Calculated properties

| Crystal | Space group | Functional | Remark | Result | experimental value |
|---|---|---|---|---|---|
| Eu2GaGe3 | No. 164 | r²SCAN | - | largest atomic moment 6.79 μB; magnetisation 0.57 T; size of the spin polarisation at Fermi level 34 %; lead of parallel spins over the best other order -14 meV per magnetic atom | - |
| Gd3AlO6 | No. 36 | r²SCAN | the magnetic order is undecided | largest atomic moment 6.86 μB; magnetisation 0.00 T; lead of parallel spins over the best other order -3 meV per magnetic atom | - |
| MnBe2 | No. 194 | r²SCAN | - | largest atomic moment 3.08 μB; magnetisation 0.00 T; size of the spin polarisation at Fermi level 0.0 %; lead of parallel spins over the best other order -226 meV per magnetic atom | - |
| CsNaMn4P4 | No. 123 | r²SCAN | - | largest atomic moment 3.58 μB; magnetisation 0.00 T; size of the spin polarisation at Fermi level 0.0 %; lead of parallel spins over the best other order -352 meV per magnetic atom | - |
| CuMnSbSe4 | No. 16 | r²SCAN | - | largest atomic moment 4.21 μB; magnetisation 0.00 T; size of the spin polarisation at Fermi level 0.0 %; lead of parallel spins over the best other order -19 meV per magnetic atom | - |
| manganese(II) chromate | No. 14 | r²SCAN+U | - | largest atomic moment 2.66 μB; magnetisation 1.04 T | Mn0.5Cr0.5O2 (alloy, orthorhombically distorted rutile, CaCl2 type, Pnnm): saturation moment per atom 0.107 μB |
| Mn2Ir4AlGe | No. 123 | r²SCAN | - | largest atomic moment 3.80 μB; magnetisation 0.96 T; size of the spin polarisation at Fermi level 83 %; lead of parallel spins over the best other order 94.2 meV per magnetic atom | - |
| manganese(II) molybdate | No. 109 | r²SCAN+U | - | largest atomic moment 3.48 μB; magnetisation 0.90 T; size of the spin polarisation at Fermi level 100 %; lead of parallel spins over the best other order 23.7 meV per magnetic atom | - |
| K5V4Mo7O31 | No. 38 | r²SCAN | the magnetic order is undecided | largest atomic moment 0.27 μB; magnetisation 0.00 T; size of the spin polarisation at Fermi level 0.0 %; lead of parallel spins over the best other order -6 meV per magnetic atom | - |
| MnInSn | No. 129 | r²SCAN | - | largest atomic moment 3.89 μB; magnetisation 0.00 T; size of the spin polarisation at Fermi level 0.0 %; lead of parallel spins over the best other order -18 meV per magnetic atom | - |
| Mo2TcO8 | No. 12 | HSE06+D3 | - | largest atomic moment 1.61 μB; magnetisation 0.00 T; lead of parallel spins over the best other order -45 meV per magnetic atom | - |
| BaPaTiTaO6 | P4/mmm | r²SCAN | - | largest atomic moment 0.20 μB; magnetisation 0.00 T; lead of parallel spins over the best other order -5 meV per magnetic atom | - |
| MnFeCo | No. 62 | r²SCAN | - | largest atomic moment 3.48 μB; magnetisation 2.54 T; size of the spin polarisation at Fermi level 55 %; lead of parallel spins over the best other order 82 meV per magnetic atom | - |
| AgPbF6 | No. 2 | r²SCAN | - | largest atomic moment 0.59 μB; magnetisation 0.00 T; lead of parallel spins over the best other order -3 meV per magnetic atom | - |
| NpBC | Cmcm | r²SCAN | - | largest atomic moment 2.68 μB; magnetisation 0.00 T; size of the spin polarisation at Fermi level 0.0 %; lead of parallel spins over the best other order -65 meV per magnetic atom | - |
| FeF3 | P63/mmc | r²SCAN+U | - | largest atomic moment 4.05 μB; magnetisation 0.00 T; lead of parallel spins over the best other order -84.9 meV per magnetic atom | FeF3 (R-3c): saturation magnetisation 0.004 T (300 K, weak net moment of antiferromagnet); FeF3 (pyrochlore, Fd-3m): ordered moment 3.32 μB (for Fe, neutron diffraction) |